crystal	space group	method	result
TaSnCsS5	P-1, #2	r2SCAN+rVV10	heat of formation -1.01 eV/atom
Ga3Ir2Mg	Cmmm, #65	r²SCAN	unscreened free-electron (Drude) plasma energy 6.09 eV; lowest unscreened intraband plasma energy over electric-field directions 5.52 eV; lowest plasmon frequency 15.22 eV; −ε′/ε″ (633 nm) 0.88; total solar absorptance of an opaque surface 39 %; daylight transmission at 10 nm thickness 62 %
Au3Rb2CsP2	R-3m, #166	r2SCAN+rVV10	Bader volume averaged over Cs sites 37.5 Å^3; Bader volume averaged over Rb sites 26.7 Å^3; Bader volume averaged over Au sites 27.0 Å^3; Bader volume averaged over P sites 29.4 Å^3
RbCaCdF6	Imma	r²SCAN	principal EFG component V_zz at the Rb site -2.64 ×10²¹ V/m²; η of the EFG at Rb 0.22; magnitude of e²qQ/h at the Rb site 8.54 MHz; highest-frequency Rb NQR line 4.30 MHz; principal EFG component V_zz at the Ca site -4.57 ×10²¹ V/m²; η of the EFG at Ca 0.10
NbInNiSe3	P21/m, #11	r²SCAN	mean energy of the filled niobium 4d states measured from the Fermi level -3.43 eV; Se 4p PDOS per atom integrated over occupied states 4.5; mean energy of the filled selenium 4p states measured from the Fermi level -3.98 eV
ZnRbP	P-6m2, #187	r2SCAN+rVV10	Pugh ratio (K/G) 1.45; speed of longitudinal sound waves 4.53 km/s; speed of sound (transverse waves) 2.72 km/s; average acoustic velocity 3.01 km/s; T_Debye 304 K; minimum lattice thermal conductivity κ_min 0.64 W m-1 K-1
TlAuAg2Mg2Sc2	P-4m2, #115	r²SCAN	density of states at the Fermi level with spin-orbit coupling 0.48 per eV per atom
Eu4RbF10	I4/mmm, #139	r²SCAN	calculated band gap 0.00 eV
AuNb4C2Sb	P-6m2, #187	r²SCAN	unscreened free-electron (Drude) plasma energy 2.93 eV; lowest unscreened intraband plasma energy over electric-field directions 2.07 eV; lowest plasmon frequency 18.87 eV; −ε′/ε″ (633 nm) 0.06; total solar absorptance of an opaque surface 40 %; daylight transmission at 10 nm thickness 22 %
C6H11N2O4P	C2221, #20	r2SCAN+rVV10	energy separation between the two highest valence bands 0.00 eV
La2Pt4InGe3	P-4m2	r²SCAN	density of states at the Fermi level with spin-orbit coupling 0.53 per eV per atom
InHf2Sb3	P-4m2, #115	r²SCAN	calculated band gap 0.00 eV
WCl4 (tungsten(IV) chloride)	P-1, #2	r2SCAN+U+rVV10	valence-band separation E_v1 − E_v2 within the VBM spin channel 0.14 eV
C2H9N4O5P	P-1, #2	HSE06	calculated band gap 6.38 eV
LiGaRh4O8	F-43m	r²SCAN	average Bader charge of Li 0.90 e; average Bader charge of Ga 1.91 e; average Bader charge of Rh 1.36 e; average Bader charge of O -1.03 e
Pd5Sr2Si4	Cmce, #64	r²SCAN	Pd 4d PDOS per atom integrated over occupied states 9.3; mean energy of the filled palladium 4d states measured from the Fermi level -3.95 eV; Si 3p PDOS per atom integrated over occupied states 3.0; mean energy of the filled silicon 3p states measured from the Fermi level -3.62 eV
Au3PtPd6	Pbam, #55	r²SCAN	on-site magnetic moment m_Pt 0.27 Bohr magnetons
BiPd4Sb	C2/m, #12	r²SCAN	Sb 5s PDOS per atom integrated over occupied states 1.6; mean energy of the filled antimony 5s states measured from the Fermi level -9.80 eV; Sb 5p PDOS per atom integrated over occupied states 3.2; mean energy of the filled antimony 5p states measured from the Fermi level -4.31 eV
AuPt2Sc5	Pbam, #55	r²SCAN	Sc–Pt nearest-neighbor distance 2.59 Å; Sc–Au nearest-neighbor distance 2.70 Å
Al2AuMg	Cmcm, #63	r²SCAN	bulk elastic modulus 96 GPa
AgPt4Fe3	P4/mmm, #123	r²SCAN	reflectivity (450 nm) 59 %; reflectivity (550 nm) 61 %; reflectivity (633 nm) 59 %; reflectivity (650 nm) 59 %
InAuSb2	P2/m, #10	r2SCAN+rVV10	real part ε_1 of the complex permittivity for 633 nm light -22; optical dielectric constant (imaginary part, 633 nm) 29
YbB4 (ytterbium tetraboride)	P4/mbm, #127	r²SCAN	Yb 5d PDOS per atom integrated over occupied states 1.6; mean energy of the filled ytterbium 5d states measured from the Fermi level -4.96 eV; Yb 4f PDOS per atom integrated over occupied states 13.6; mean energy of the filled ytterbium 4f states measured from the Fermi level -0.60 eV; B 2p PDOS per atom integrated over occupied states 2.4; mean energy of the filled boron 2p states measured from the Fermi level -4.83 eV
Ga2Y3Ge3	I4cm, #108	r²SCAN	unscreened free-electron (Drude) plasma energy 2.91 eV; lowest unscreened intraband plasma energy over electric-field directions 2.55 eV; lowest plasmon frequency 15.15 eV; −ε′/ε″ (633 nm) 0.02; total solar absorptance of an opaque surface 43 %; daylight transmission at 10 nm thickness 21 %